DFT results

Al1 Co6 in R-3
functional: DFT-PBEsol
density of states within about 0.2 eV of the Fermi level: 1.403 states/eV per atom
spin polarisation near the Fermi level: -70.67 %
largest spin moment on one atom: 1.544 μB

Cu3 Pt1 in Pm-3m, biaxially strained by +2% in the (110) plane
functional: hybrid DFT (HSE06)
volume: 13.1 Å³/atom

C4 Ge3 Si5 Sn2 in R3m, at 1.5 GPa
functional: r²SCAN+rVV10
density of states within about 0.4 eV of the Fermi level: 0.176 states/eV per atom

Hf2NbNi4Ge4 in Immm
functional: DFT-PBEsol
lowest optical phonon at the zone centre (negative if imaginary): 64.27 cm⁻¹

Y3InN2 in P63/mmc
functional: DFT (r2SCAN)
lattice constant a: 3.504 Å
lattice constant c: 21.38 Å
density: 5.983 g/cm³
mean distance to the nearest neighbour: 2.559 Å

Cl2 H4 K3 Rb3 in C2
functional: DFT (r2SCAN)
volume: 28.4 Å³/atom

Al2 In3 P1 Sb4 in C2, biaxially strained by -1.5% in the (001) plane
functional: hybrid DFT (HSE06)
lattice constant a: 13.67 Å
lattice constant b: 6.157 Å
lattice constant c: 9.883 Å
density: 5.095 g/cm³
mean distance to the nearest neighbour: 2.574 Å
shortest distance from Sb to its first shell of neighbours: 2.660 Å

ErZrCo2 in Fm-3m, -3% biaxial strain in the (110) plane
functional: DFT (r2SCAN)
density of states within about 0.2 eV of the Fermi level: 0.424 states/eV per atom
mean Fermi velocity: 5.179 10⁵ m/s
spin polarisation near the Fermi level: 35.71 %
largest spin moment on one atom: 2.693 μB

Co1 Cu1 Ni1 Ti1 in Pmmm
functional: DFT (LDA)
formation energy: -0.36 eV/atom

As2 Cu1 O6 Pt1 in R3
functional: PBEsol+DMFT
largest lasting moment of a d shell in the paramagnet: 0.909 μB
largest instantaneous moment of a d shell: 0.975 μB

C18H10Cl2 in P-1, at 4 GPa
functional: rev-vdW-DF2
remark: doubtful
mean electron effective mass: 4.21 m_e

Mg4 S1 Se2 Te1 in C222, C222 ordered phase
functional: hybrid DFT (HSE06)
energy relative to the P-4m2 order: -3.458 meV/atom

Mo2 S4 Te2 Zr1 in P-3m1
functional: r²SCAN+rVV10
density: 5.641 g/cm³
mean distance to the nearest neighbour: 2.537 Å
lattice constant a: 3.477 Å
lattice constant c: 18.74 Å
mean distance from the Mo site to its 3 nearest neighbours: 2.423 Å

Ni1 Pd2 Si4 Zr1 in Pm
functional: OFR2
density of states within about 0.2 eV of the Fermi level: 0.372 states/eV per atom

MgAg2SnTe4 in Fmm2
functional: hybrid DFT (HSE06)
energy relative to the I-4 order: 9.243 meV/atom

dilithium disulfide in F-43m
functional: DFT (r2SCAN)
volume: 20.1 Å³/atom

Al2 Ba1 O6 Ti1 in P4/mmm
functional: GW (G₀W₀@r²SCAN)
computed smallest direct gap: 1.625 eV

Mn5MoSi2 in P-4m2
functional: DFT (LDA)
remark: doubtful: it includes the strain energy of another functional's geometry
formation energy: -0.30 eV/atom

Bi1 Cs1 Na2 in Fm-3m, at the lattice parameters of CsNa2Sb
functional: DFT-PBEsol
shear modulus (Hill average): 12.40 GPa
Young's modulus (Hill average): 31.16 GPa
elastic constant C11: 41.91 GPa
elastic constant C12: 11.05 GPa
elastic constant C44: 10.71 GPa

Co1 Cu3 Mg4 in P4/mmm
functional: DFT (LDA)
remark: doubtful: it includes the strain energy of another functional's geometry
formation energy: 0.02 eV/atom

Ge1 O2 Sc2 in I4/mmm
functional: BEEF-vdW
volume: 16.4 Å³/atom

Al4 Ca2 Ga3 Li1 in P-4m2, at the lattice parameters of Ca2CuGa3Al4
functional: WC
density of states within about 0.2 eV of the Fermi level: 0.235 states/eV per atom

Ga1 Ge2 Li1 Rh4 in P4/mmm
functional: DFT (LDA)
remark: doubtful: it includes the strain energy of another functional's geometry
formation energy: -0.62 eV/atom

Bi1 K1 S1 Se1 in P2/m
functional: RPA@r²SCAN
energy relative to the R3m order with 33% unlike pairs: 16.25 meV/atom